Calculations on the reaction CCCHCO* → CHCC* + CO* on Rh(100) with harmonic transition-state theory on rev-vdW-DF2 (remark: this method missed its lab check on barriers) yield a decadic logarithm of the forward rate coefficient in s⁻¹ at 200 °C of 7.9, a decadic logarithm of the forward rate coefficient in s⁻¹ at 300 °C of 8.8, a decadic logarithm of the forward rate coefficient in s⁻¹ at 400 °C of 9.4 and a log10(k_rev/s⁻¹) at 300 °C, per site at unit coverages of 4.3.
Calculations on the reaction Ru(acac)2(CO)2* + O* → Ru(acac)(CO)2* + CH3C(O)2CHC(CH3)O* on Ru(10-11) (acac: acetylacetonate) with harmonic transition-state theory on RPBE//rev-vdW-DF2 (remark: the saddle is only one stage's, and another may be higher; the barrier may be far too high, as the path may not begin at the reactant's lowest pose; DFT didn't follow the whole path) yield a base-10 logarithm of the per-site forward rate constant in s⁻¹ at 200 °C and unit coverages of -5.1, a base-10 logarithm of the per-site forward rate constant in s⁻¹ at 300 °C and unit coverages of -2.0, a base-10 logarithm of the per-site forward rate constant in s⁻¹ at 400 °C and unit coverages of 0.2 and a log10(k_rev/s⁻¹) at 300 °C, per site at unit coverages of -7.6.
With harmonic transition-state theory on rev-vdW-DF2, we obtain for the reaction H2O2* + Cl* → OOH* + HCl* on Ir(111) precovered with 7.8 Cl per nm² (1.03 nm² cell) (remark: this method missed its lab check on clean surfaces' barriers; the layer rearranges into a higher form than its reference, and a lower one may exist; the barrier may be too high, as the path starts above the reactants' lowest state; the saddle has no imaginary mode on a rigid slab; the search may have missed a lower arrangement of the layer; the saddle is mainly another motion than the bond's breaking; may be too fast, as any rise to the separated fragments isn't counted; a reactant or product has no intact minimum) a base-10 logarithm of the per-site forward rate constant in s⁻¹ at 200 °C and unit coverages of 0.9, a base-10 logarithm of the per-site forward rate constant in s⁻¹ at 300 °C and unit coverages of 2.9 and a base-10 logarithm of the per-site forward rate constant in s⁻¹ at 400 °C and unit coverages of 4.3.
Calculations on Mo((CH3)3CN)2(N(CH3)2)2* → Mo((CH3)3CN)(N(CH3)2)2* + (CH3)3CN* on Mo(110) with 4.6 CO/nm² preadsorbed (1.75 nm² cell) with harmonic transition-state theory on optB88-vdW//rev-vdW-DF2 (remark: the same calculation in rev-vdW-DF2 missed its lab check on clean surfaces' barriers; may be too fast, as any rise to the separated fragments isn't counted) yield a decadic logarithm of the forward rate coefficient in s⁻¹ at 200 °C of 5.6, a decadic logarithm of the forward rate coefficient in s⁻¹ at 300 °C of 6.9 and a decadic logarithm of the forward rate coefficient in s⁻¹ at 400 °C of 7.8.